First-principles data

Ca2AsCl [P3m1], Cu-on-Ca substitution (6-fold site), under +1.5% of biaxial strain in the (0001) plane (on the ordered crystal's own axes), 1 in 18
functional: PBE
theoretical maximum bandgap in the neighbourhood of the Fermi energy: 1.559 eV
theoretical energy gap between occupied and unoccupied states: 0.000 eV

perovskite KMgF3 [Pm-3m], Rb substituting for K, 1 in 7
functional: PBE
theoretical maximum bandgap in the neighbourhood of the Fermi energy: 6.964 eV
theoretical energy gap between occupied and unoccupied states: 6.964 eV

YScInN3 [P3m1], Pb-on-In substitution, 1 in 4
functional: mBJ
theoretical maximum bandgap in the neighbourhood of the Fermi energy: 1.010 eV
theoretical energy gap between occupied and unoccupied states: 0.000 eV

RbKH2 [R-3m], neutral vacancy on the Rb sublattice, 28-atom cell
functional: HSE06
theoretical maximum bandgap in the neighbourhood of the Fermi energy: 3.888 eV
theoretical energy gap between occupied and unoccupied states: 0.171 eV
total magnetization of the cell: 1 Bohr magnetons
maximum local spin moment: 0.051 Bohr magnetons